At the r2SCAN level, Nb4C2BiS (space group P-6m2) shows a bulk elastic modulus of 165 GPa. According to r2SCAN+rVV10, C7H5Cl2NO (space group P-1) has an energy above the ground-state hull of 400 meV per atom, a cohesive energy E_c of 4.82 eV atom⁻¹ and a mass per unit volume of 1.73 g/cm^3. At the r2SCAN+rVV10 level, Mn2PS6 (space group P-31m) shows an occupation n_3d per Mn atom of 5.4, a centroid of the occupied Mn 3d PDOS (E_VBM = 0) of -3.72 eV, an occupation n_3p per P atom of 2.8, an occupation n_3p per S atom of 4.5 and a centroid of the occupied S 3p PDOS (E_VBM = 0) of -3.78 eV. According to HSE06, Fr4KCl5 (space group Immm) has a calculated bandgap energy of 5.62 eV. At the r2SCAN level, Ba2RhZn (space group P21/m) shows an EFG tensor eigenvalue V_zz for Rh of 4.80 ×10²¹ V/m², an EFG asymmetry parameter η at the Rh site of 0.24, an EFG tensor eigenvalue V_zz for Zn of -6.72 ×10²¹ V/m², an EFG asymmetry parameter η at the Zn site of 0.99, a Zn quadrupolar coupling constant C_Q (absolute value) of 19.8 MHz and a highest-frequency Zn NQR line of 5.26 MHz. According to r2SCAN shifted to the HSE06 gap, AgOs(PO4)2 (space group C2/m) has a long-wavelength refractive index of 2.21, an electronic dielectric constant of 4.88, a real refractive index (589 nm) of 1.97, a double refraction at long wavelengths of 0.294, a birefringence at 589 nm of 1.452 and a lowest photon energy with direct absorption coefficient α_dir ≥ 1 μm⁻¹ of 1.61 eV. At the r2SCAN+U level, Mn11Ta4O21 (space group P-3c1) shows an average QTAIM charge of Mn of 1.53 e, an average QTAIM charge of Ta of 2.97 e and an average QTAIM charge of O of -1.37 e. At the r2SCAN level, Hf4ZnC2S (space group P-6m2) shows a Bader volume averaged over Hf sites of 13.2 Å³, a Bader volume averaged over Zn sites of 23.8 Å³, a Bader volume averaged over C sites of 14.1 Å³ and a Bader volume averaged over S sites of 20.0 Å³.